Within r²SCAN+rVV10, the etch step CH2F2(g) → CH2F (on 1 Al and 1 O) + F (on 1 Al) (CH2F2 breaking its C-F bond) on adsorbate-free amorphous Al2O3 (1.11 nm² cell) (remark: one patch of a glass that a learned potential made) is found to have a calculated thin-slab energy gap before the reaction step, taking surface states into account of 4.30 eV, a calculated thin-slab band gap including surface states at the transition state of 2.46 eV and a calculated E_g of the thin slab with adsorbed products, surface states included of 4.42 eV.
The 11 non-hydroxyl O atoms (those within 4 Å of the defect) at interstitial H (charge +1; as a hydroxyl; nearest metals Zn at 2.2 Å, Zn at 2.5 Å, Ga at 2.7 Å, Zn at 2.7 Å and Ga at 2.8 Å) in amorphous GaZnO_x (Ga/Zn = 1/1) was studied in r2SCAN meta-GGA (remark: not checked against measurements; a learned potential made the glass; includes a lasting rearrangement of the glass; without the cell's charged background, about 0.2 eV higher per unit of positive charge), where its mean initial-state O 1s core-level shift (CLS) in binding energy vs. the same atoms without the defect equals 0.08 eV.
one additional H atom incorporated in an amorphous W64B20N16 matrix (mean over cells, no tunneling) was studied in r²SCAN + harmonic transition-state theory (remark: not checked against measurements; for H in metallic glasses such barriers are mostly above the measured ones; a learned potential made the glass; may be off by several orders of magnitude), where its log₁₀ D (D in m²/s) at 25 °C equals -22.7, its log₁₀ D (D in m²/s) at 100 °C equals -19.4 and its log₁₀ D (D in m²/s) at 400 °C equals -13.6.
Within HSE06 hybrid DFT, a Si atom (bonded to 3 O at 1.61 to 1.62 Å and 1 Cl at 2.03 Å; bonded to the added Cl; 3.7 Å into the amorphous SiO2 from the interface) at an O dangling bond (backed by one Si) with Cl in place of the O (charge 0; 5.5 Å into the amorphous SiO2 from the interface) in a stack of SiO2 on Si(001) (model 3) (remark: one small model of the interface) is found to have an IAO-derived net atomic charge q(Si) in the ground state of 1.69 e.
Within r2SCAN meta-GGA, V on Nb's site in NbC in Fm-3m (rich limits set by the pure elements or spontaneous vacancies, ignoring other compounds) (remark: not checked against measurements) is found to have a dissolution energy of V from bulk V (Nb-rich) of -0.76 eV and a dissolution energy of V from bulk V (C-rich) of -0.82 eV.
Within r²SCAN+rVV10 on rev-vdW-DF2 geometries, an ordered monolayer of the carboxylic acid C11H5F17O2 (R-COOH → RCOO* + ½ H2, R = 1H,1H,2H,2H-perfluorodecyl) on bare NiAl(110) surface (2.89 molecules per nm², 1 per cell) (remark: this kind of calculation missed its lab check; such changes were mostly too negative) is found to have a change in work function after coating (Δφ) of 0.03 eV.
Within HSE06 hybrid DFT, an O vacancy near the interface of amorphous La2O3 on amorphous HfO2 (5.4 Å into the amorphous HfO2 from interface 1, at a site bonded to 3 Hf) (remark: one site in one model) is found to have a total spin moment in charge state -2 of 0.00 μ_B and a d(Hf–Hf), shortest across the vacancy in the -2 charge state of 3.15 Å.
Within rev-vdW-DF2, the band of the antisymmetric Si-C stretch of CH3 bonded to Si (mixed with the rock of CH3 bonded to Si; the lower in wavenumber of 2 such; one mode per cell) at the reacting site after the step SiMe3Cl → SiMe3* + Cl* on bare buckled-dimer Si(100)-p(2×2) surface (1.2 nm² cell) (remark: the product may have lower forms) is found to have a mean bond distance of the stretching bonds of 1.887 Å.
Within PBEsol on r²SCAN geometries, a Mg substitutional on Ti (Mg_Ti) in Ti2CN in #141 (an ordered alloy) (remark: not checked against measurements) is found to have a heat of solution of magnesium (references: bulk Mg and bulk Ti) of 2.84 eV.
Within PBE0-D3(BJ)/SMD//B3LYP-D4, the rupture of the B–O bond of B(OH)F-OSi(OH)3 (a molecular model of borosilicate glass) by the H2F3⁻ anion in water (3 further explicit waters, etchant at 1 mol/L, associative path) (remark: this method missed its lab check) is found to have a Gibbs energy change ΔG for forming the prereaction complex from the separated reactants at 25 °C of 8.5 kJ/mol, a G(TS1) − ΣG(isolated reactants) at 25 °C (B–F bond formation and 2 H transfers) of 26.1 kJ/mol, a Gibbs energy of the addition intermediate at 25 °C measured from the isolated reactants of -24.0 kJ/mol and a ΔG_PC relative to isolated reactants (T = 25 °C) of -20.0 kJ/mol.
Within optB88-vdW//rev-vdW-DF2, the reaction SiH3CH3* → SiH2CH3* + H* on Ni/Si-terminated NiSi(111) precovered with 8.6 CO per nm² (1.16 nm² cell) (remark: the same calculation in rev-vdW-DF2 missed its lab check on clean surfaces' barriers; the surface itself rearranges) is found to have an activation energy (E_a) relative to the adsorbed reactant state of 1.09 eV, a saddle-point energy with respect to the gaseous reactant of 0.62 eV and a ΔE_TS relative to the clean surface (gas-phase reference for both) of 0.75 eV.
Within PBEsol on HSE06 geometries, an O monovacancy adjacent to a Ge substitutional on Y (V_O–Ge_Y) in bixbyite yttrium oxide (charge -2, spin 1/2, on the Y site with 6 O at a mean 2.28 Å, about C1 symmetry, nucleus: Y with 5 O at 2.20 to 2.36 Å and 1 Ge at 2.94 Å, 2.94 Å from the atom with the most spin) is found to have a Voronoi atomic spin population ρ of 0.095 electrons.
Within HSE06 hybrid DFT, a Ge substitutional on Al (Ge_Al) in AlInP2 in #115 (remark: a charge may not be stable; this method missed its lab check) is found to have an E(+/0) - E_VBM of 1.92 eV, an E_CBM - E(+/0) of 0.35 eV, an E(0/-) - E_VBM of 2.09 eV and an E_CBM - E(0/-) of 0.17 eV.
Within LAK on r²SCAN geometries, a Ga atom (bonded to 4 O; 3.69 Å from the defect) at an O vacancy (charge +2; the missing O was bonded to 2 In and 2 Zn; nearest metals Zn at 2.1 Å, In at 2.3 Å, In at 2.3 Å, Zn at 2.4 Å and Zn at 3.5 Å) in amorphous InGaZnO_x (In/Ga/Zn molar ratio 2/1/3) (remark: such values missed their lab check; a learned potential made the glass; the sign means little, as η is near 1) is found to have a ⁷¹Ga quadrupole coupling constant (C_Q) of 11.4 MHz.
A Ga atom (bonded to 4 O; 3.92 Å from the defect) at an O vacancy with one H 3.9 Å away (charge +1; as H on metal; the missing O was bonded to 3 Ga; the metals nearest to the vacant site are Ga at 1.8 Å, Ga at 2.1 Å, Ga at 2.4 Å, Ga at 2.9 Å and Ga at 3.2 Å) in amorphous GaZnO_x (Ga/Zn = 5/1) was studied in r2SCAN meta-GGA (remark: not checked against measurements; a learned potential made the glass; without the cell's charged background, about 0.2 eV higher per unit of positive charge; with the core hole its sign may differ), where its Ga 1s BE shift (initial state only) vs. mean Ga BE of the defect-free film equals 0.07 eV and its defect-induced initial-state shift in the Ga 1s binding energy of the same atom equals 0.14 eV.
the gas-phase dissociation TeMe(NiPr2) → Te(NiPr2) + CH3 was studied in B2GP-PLYP-D3(BJ)//ωB97X-D3(BJ) (remark: not checked against measurements), where its bond dissociation energy D_0 equals 1.94 eV.
A P substitutional on Si adjacent to a F substitutional on O (P_Si–F_O) in sinoite (disilicon dinitride oxide) (charge -1, spin 1/2, about C1 symmetry, nucleus: Si with 1 O at 1.63 Å and 3 N at 1.71 to 1.75 Å, 3.09 Å from the atom with the most spin) was studied in DD-PBE0 on HSE06 geometries (remark: this charge is never the stable one), where its Voronoi atomic spin population ρ equals 0.020 electrons.
Y on Zr's site next to interstitial H in ZrSiO4 in I41/amd (charge -1, spin 1/2, about C1 symmetry, nucleus: O with 1 Si at 1.61 Å and 2 Zr at 2.16 to 2.20 Å, 2.16 Å from the atom with the most spin) was studied in r²SCAN on HSE06 geometries (remark: this charge is never the stable one; the sign means little, as η is near 1), where its eQV_zz/h at the ¹⁷O nucleus equals -2.57 MHz.
Within RPBE//r²SCAN+rVV10, the removal of one surface atom as GaF(g) on clean GaAs(110) surface after uptake of 11.8 F atoms/nm² (1.35 nm² cell) (remark: not checked against measurements; a rebuilt layer, which a real surface needn't reach; an upper bound) is found to have an E_removal (easiest site found, any ligands from the surface) of 2.32 eV.
Within PBEsol on HSE06 geometries, a Sr substitutional on Hf adjacent to a C substitutional on O (Sr_Hf–C_O) in monoclinic hafnium oxide in #14 (charge -1, spin 1/2, on the O site with 3 Hf at a mean 2.08 Å, about C1 symmetry, nucleus: Sr with 6 O at 2.27 to 2.48 Å, part of the defect, 2.86 Å from the atom with the most spin) is found to have a ⁸⁷Sr quadrupole coupling e²Qq/h of 67.4 MHz and a Voronoi atomic spin population ρ of 0.004 electrons.
C3≡Si• + CH3 near the polar-face SiO2/4H-SiC interface (0.8 Å into the 4H-SiC from interface 1, the Si face, (0001), of 4H-SiC against SiO2) was studied in r2SCAN meta-GGA (remark: one site in one model; the site was built around H, so may be tight; a lower structure may be missing; its depth differs with its charge; not checked against measurements), where its passivation reaction energy (negative if exothermic) exchanging atoms with graphite and H2 molecules (Fermi level at mid-gap of 4H-SiC) equals -0.47 eV and its ΔE_pass for CH4 → 1/2 H2 passivation (exothermic < 0), E_F at midgap of 4H-SiC equals 0.77 eV.
Within r²SCAN+rVV10, the band of the antisymmetric deformation of CH3 bonded to Si (4 modes per cell) at the reacting site before the step O-H* + SiMe3(NMe2) → O-SiMe3* + HNMe2 on silylated α-cristobalite SiO2(101) (OSiMe3 coverage 2.4 nm⁻², OH coverage 2.4 nm⁻²) (1.6 nm² cell) (remark: such values missed their lab check in r2SCAN+rVV10; one of several forms of this termination) is found to have a lowest harmonic normal-mode frequency within the band of 1440 1/cm and a maximum harmonic wavenumber among the band's modes of 1456 1/cm.
Within RPBE//rev-vdW-DF2, SiH3N(CH3)2 adsorption on the Ru/Si-terminated CsCl-type RuSi(110) surface bearing 12.3 O per nm² (0.97 nm² cell) (remark: the same calculation in rev-vdW-DF2 missed its lab check on clean surfaces; the surface itself rearranges; the layer rearranges into a lower form than its reference; an adsorbed state may be short-lived; it may split as it lands; the search may have missed a lower arrangement of the layer; may include a further rebuilding of the surface) is found to have a chemisorption or physisorption energy (negative if bound) of 0.26 eV.
Within PBEsol on rescaled r²SCAN geometries, the bound Cl–vacancy pair, with the vacancy on the N site, in hafnium nitride in #225 (Cl next to 6 Hf and 12 N, including the vacancy's formation, Cl taken from HCl with release of H2, removed N referred to the pure element) (remark: not checked against measurements) is found to have an energy of solution ΔE_sol (ZPE not included) of 6.07 eV and an E_sol incl. r2SCAN ZPE of 6.09 eV.
Si–Si bond cleavage in the silicon cluster model SiH(SiH3)(OH)-SiH3 by HF and H3O⁺ in aqueous solution (3 further explicit waters, etchant at 1 mol/L, its parts already together, an alternative to the lowest path found, associative path) was studied in ωB97M-V/C-PCM//B3LYP-D4 (remark: this method missed its lab check), where its ΔG‡ at 25 °C (maximum rise in G from the reactants or any prior minimum) equals 135.9 kJ/mol.
The reaction W-O + HCl → W-Cl + H-O of one molecule with one W-O bond in amorphous WO3 (at one 1.81 Å bond picked as typical, with the attacked W bonded to 4 O, and the leaving O to 2 W at an angle of 124° to the bond, in the product) was studied in r²SCAN+rVV10 (remark: a learned potential made the glass; its cells are open ones, with large voids; the attacked bond doesn't fully break), where its distance between the attacked W and the leaving O equals 2.06 Å, its r(W_attacked–Cl_molecule) equals 2.32 Å, its distance between the Cl of the molecule and the transferred H equals 3.59 Å and its distance between the leaving O and the transferred H equals 0.98 Å.
Within G0W0@ωB97X-D3(BJ)//ωB97X-D3(BJ), gaseous CuF(dmap) (name: (1-dimethylamino-2-propoxo)fluorocopper) (remark: not checked against measurements) is found to have an ionisation energy of occupied level 25, counted from the highest, degenerate levels grouped of 14.6 eV, an ionisation energy of occupied level 26, counted from the highest, degenerate levels grouped of 14.6 eV, an ionisation energy of occupied level 27, counted from the highest, degenerate levels grouped of 15.0 eV, an ionisation energy of occupied level 28, counted from the highest, degenerate levels grouped of 15.0 eV, an ionisation energy of occupied level 29, counted from the highest, degenerate levels grouped of 15.1 eV and an ionisation energy of occupied level 30, counted from the highest, degenerate levels grouped of 15.3 eV.
Within HSE06 hybrid DFT, the H interstitial adjacent to an In monovacancy (H_i–V_In) in IGZO in #10 (with its cations ordered, on the In site with 6 O neighbours at a mean 2.19 Å, net spin 1 μB at charge -1 and 0 μB at charge -2) (remark: from an extrapolated curve; such barriers missed their lab check, and real ones can be far lower) is found to have a Marcus-theory energy barrier to electron capture, initial charge -1 of 0.09 eV, a hole capture barrier E_b (classical, CCD, initial charge state q = -2) of 0.02 eV and a hole capture barrier from Marcus theory (initial charge state -2) of 0.00 eV.
H_i near the a-SiO2/1L-MoS2 interface (0.4 Å into the monolayer MoS2 from interface 1, bonded to 1 O at charge +1, bonded to 1 S at charge -1, Fermi level at the VBM of monolayer MoS2, against H2 molecules) was studied in HISS (remark: one site in one model; its depth differs with its charge; not checked against measurements), where its E_form(q = +1) equals -0.09 eV.
The ligand transfer F* + SiH2Cl2 → Cl* + SiH2FCl, which hands Cl to a top Li atom (originally bonded to 5 F) on LiF(100) (1.18 nm² cell) was studied in transition-state theory on RPBE//r²SCAN+rVV10 (remark: r2SCAN+rVV10 missed its lab check on barriers; a higher saddle may lie on the way; a lower path may exist; the saddle may be that of another motion), where its common logarithm of the reaction frequency per free site in s⁻¹ at 150 °C, gas supplied at 1 Torr equals -14.9, its common logarithm of the reaction frequency per free site in s⁻¹ at 250 °C, gas supplied at 1 Torr equals -11.8 and its common logarithm of the reaction frequency per free site in s⁻¹ at 350 °C, gas supplied at 1 Torr equals -9.7.
H3O⁺-assisted hydrolysis of MoO2(OH)–OMoO2OH (a cluster mimicking MoO3) at the Mo–O bond in water (no further explicit waters, etchant at 1 mol/L, hydrolysis) was studied in ωB97M-V/SMD//B3LYP-D4 (remark: this method missed its lab check; in ωB97M-V/SMD it lies below a neighboring minimum, so is no barrier from that side; includes the metal's uptake of water; the metal may hold too few waters; with so few waters the separated reactants lie too high, so the etchant seems too reactive; forms with a further bridge, which can be much lower, were left out), where its transition-state Gibbs energy with respect to the separated reactants (Mo–O scission, 25 °C) equals 41.0 kJ/mol.
An O atom (of a hydroxyl; neighbours Ga at 1.93 Å (which has 5 O), Zn at 1.99 Å (3 O), In at 2.45 Å (5 O); H at 0.999 Å; 1.0 Å from the defect) at interstitial H (charge -1; as a hydroxyl; nearest metals Ga at 2.4 Å, Zn at 2.5 Å, Ga at 2.8 Å, In at 2.8 Å and Zn at 3.0 Å) in amorphous In-Ga-Zn oxide (In:Ga:Zn = 1:4:1) was studied in r2SCAN meta-GGA (remark: such values missed their lab check; a learned potential made the glass; metals trap two of the electrons, and in HSE06 such forms are almost never as stable as charge +1; the sign means little, as η is near 1), where its nuclear quadrupole coupling constant C_Q of ¹⁷O equals 4.70 MHz and its asymmetry parameter of the nuclear quadrupole interaction equals 0.95.